Computed values

4H-carborundum, Cu incorporated on the Si sublattice (CuSi), 4H polytype, charge 0, spin 3/2, on the hexagonal site of Si, about C3v symmetry, nucleus: Si with 4 C at 1.86 to 1.89 Å, 3.09 Å from the atom with the most spin, mean of 6 alike; DD-PBE0 on HSE06 geometries (remark: the isotropic part lacks core polarization); ²⁹Si isotropic hf coupling (Axx + Ayy + Azz)/3 4.25 MHz; A_dip(²⁹Si) (A∥ = A_iso + 2A_dip) -0.55 MHz
beta-trisilicon tetranitride, vacancy-P pair (VN–PSi), charge -1, spin 1/2, on the N site with 3 Si at a mean 1.74 Å, about C1 symmetry, nucleus: Si with 3 N at 1.80 to 1.81 Å, 2.69 Å from the atom with the most spin; PBEsol on HSE06 geometries (remark: this charge is never the stable one; the isotropic part lacks core polarization); ²⁹Si isotropic hf coupling (Axx + Ayy + Azz)/3 -405 MHz; A_dip(²⁹Si) (A∥ = A_iso + 2A_dip) -18.4 MHz
elemental silicon, C-In pair (C_i–In_Si), charge 0, spin 1/2, about Cs symmetry, nucleus: Si with 4 Si at 2.32 to 2.36 Å, 3.36 Å from the atom with the most spin, mean of 2 alike; HSE06 (remark: sensitive to the k-mesh; the isotropic part lacks core polarization); ²⁹Si isotropic hf coupling (Axx + Ayy + Azz)/3 -44.2 MHz; A_dip(²⁹Si) (A∥ = A_iso + 2A_dip) -5.87 MHz
alpha-quartz silicon dioxide [P3_221], O vacancy (VO), charge -1, spin 1/2, about C1 symmetry, nucleus: Si with 3 O at 1.66 to 1.70 Å and 1 Si at 2.43 Å, 2.43 Å from the atom with the most spin; r2SCAN on HSE06 geometries (remark: a lower, rearranged state exists; the isotropic part lacks core polarization); ²⁹Si isotropic hf coupling (Axx + Ayy + Azz)/3 -587 MHz; A_dip(²⁹Si) (A∥ = A_iso + 2A_dip) -27.0 MHz
disilicon dinitride oxide [Cmc2_1], vacancy-N pair (VO–NO), charge +2, spin 1/2, about Cs symmetry, nucleus: Si with 1 O at 1.61 Å and 3 N at 1.70 to 1.75 Å, 4.18 Å from the atom with the most spin, mean of 2 alike; r2SCAN on HSE06 geometries (remark: the isotropic part lacks core polarization); ²⁹Si isotropic hf coupling (Axx + Ayy + Azz)/3 -3.51 MHz; A_dip(²⁹Si) (A∥ = A_iso + 2A_dip) -0.66 MHz